DFT results

According to r2SCAN+rVV10, polar orthorhombic (Pca21) HfO2 with Sc on 3.12% of the cation sites and H on 1.56% of the anion sites (unstressed, disorder represented by a single Hf31ScO63H quasirandom cell) has an effective coordination number of hydrogen of 3.0 and an average bond length of H of 2.173 Å.
At the r2SCAN+rVV10 level, monoclinic (P21/c) ZrO2 with N on 3.12% of the anion sites and H on 3.12% of the anion sites (Zr32O60N2H2 cell at its equilibrium lattice parameters) shows an effective coordination number of hydrogen of 2.9 and an average bond length of H of 2.169 Å.